DFT results

- HfNiAl [P-62m], r2SCAN structure: PBEsol mean Fermi velocity v_F 4.01 ×10⁵ m/s
- Ti3LiS6 [P-3m1, no. 164], r2SCAN structure: LAK (remark: without dispersion, so weakly bound layers or chains may lie too far apart) mean Fermi velocity v_F 3.21 ×10⁵ m/s
- SnRhY [P-62m, no. 189], r2SCAN structure: LAK mean Fermi velocity v_F 4.67 ×10⁵ m/s
- LaNiSi [I41md], r2SCAN structure: r²SCAN+SOC mean Fermi velocity v_F 3.09 ×10⁵ m/s